Simulation summary

Ta2Ru (I4/mcm, tetragonal) / HSEsol / average DOS within approximately ±0.2 eV of the Fermi level: 0.670 states/eV per atom
ScPdCuGe2 (I-4m2, tetragonal), -3.6% biaxial strain parallel to (001), zero out-of-plane strain / r2SCAN (remark: without LO-TO splitting) / highest Γ-point phonon frequency: 338 cm-1
2H-carborundum (P63mc, hexagonal), -4.5% uniaxial strain parallel to [0001] / DD-RSH-CAM / calculated energy gap: 3.35 eV; vs measured: unstrained SiC (2H, P63mc): band gap 3.2 eV
LaAlIn2O6 (R-3, rhombohedral) / r2SCAN / V/N: 13.9 A^3/atom
ordered Hg0.2Cd0.8Se0.8Te0.2 (Imm2, orthorhombic) / AM05 (remark: doubtful: it includes the strain energy of another functional's geometry) / formation enthalpy: -0.46 eV/atom
In2Al5As7 (I-4m2, tetragonal) / PET-OMat-S+D3(BJ) (machine-learned potential) / formation enthalpy: -0.33 eV/atom
In2Ga2BAs5 (I-4m2, tetragonal), +3% uniaxial strain parallel to [110] / r2SCAN (remark: without LO-TO splitting) / highest Γ-point phonon frequency: 533 cm-1
La3Zn2Ga (P4/mmm) / SCAN+rVV10 / average DOS within approximately ±0.4 eV of the Fermi level: 0.873 states/eV per atom